Simulation summary

Within ωB97X-D3(BJ), gaseous ZnEt2(OH2)⁺ (doublet, cation of: aquadiethylzinc) is found to have a highest Hirshfeld spin population on one ethyl ligand of 0.65 and a Hirshfeld spin population on the aqua ligand of 0.0.